crystal; space group; case; functional; result
Hf2N2S; P63/mmc; 300 K; r2SCAN; "phonon thermal conductivity 19 W/m·K; κ_lat without phonon-isotope scattering 19 W/m·K; lattice thermal conductivity including grain-boundary scattering (100 nm grains) 11 W/m·K; thermal diffusivity of the lattice 8.2 mm²/s; isochoric heat capacity Cv 2.28 MJ/(m³ K); heat-capacity-weighted anharmonic linewidth-to-frequency ratio in percent 0.73"
Al5P3S3; Pmm2; 600 K; r2SCAN; "lattice thermal conductivity κL in the a direction 16 W/m·K; κ_lat (b axis) 6.7 W/m·K; lattice thermal conductivity along the c axis 10 W/m·K"
O12Ru2Y5; C2/m; 600 K; r2SCAN; "phonon thermal conductivity 5.2 W/m·K; κ_lat without phonon-isotope scattering 5.2 W/m·K; lattice thermal conductivity including grain-boundary scattering (100 nm grains) 3.8 W/m·K; thermal diffusivity of the lattice 1.8 mm²/s; isochoric heat capacity Cv 2.95 MJ/(m³ K); heat-capacity-weighted anharmonic linewidth-to-frequency ratio in percent 3.0"
BeSe4Zn3; P-43m; 600 K; r2SCAN; "phonon thermal conductivity 7.0 W/m·K; κ_lat without phonon-isotope scattering 7.2 W/m·K; lattice thermal conductivity including grain-boundary scattering (100 nm grains) 4.3 W/m·K; thermal diffusivity of the lattice 3.7 mm²/s; isochoric heat capacity Cv 1.90 MJ/(m³ K); heat-capacity-weighted anharmonic linewidth-to-frequency ratio in percent 1.9"